DFT results

the reaction Ru(C2H5)Cp(CO)* → Ru(C2H5)(Cp)* + CO* on Ru(10-15) was studied in harmonic transition-state theory on rev-vdW-DF2 (remark: this method missed its lab check on barriers; the barrier may be far too high, as the path may not begin at the reactant's lowest pose), where its log10 k_f(200 °C) in s⁻¹ equals 7.5, its log10 k_f(300 °C) in s⁻¹ equals 8.5, its log10 k_f(400 °C) in s⁻¹ equals 9.1 and its log10 of the reverse rate constant in s⁻¹ at 300 °C, per site at unit coverages equals 7.3.
Within harmonic transition-state theory on r²SCAN+rVV10//rev-vdW-DF2, the surface reaction cyclo[CH(O)CHCHCHCHCH](ads) → cyclo[CCHCH(O)CHCHCH](ads) + H(ads) on Mo(321) (remark: the same calculation in rev-vdW-DF2 missed its lab check on barriers) is found to have a log10 k_f(200 °C) in s⁻¹ of 1.7, a log10 k_f(300 °C) in s⁻¹ of 3.6, a log10 k_f(400 °C) in s⁻¹ of 5.0 and a log10 of the reverse rate constant in s⁻¹ at 300 °C, per site at unit coverages of 1.3.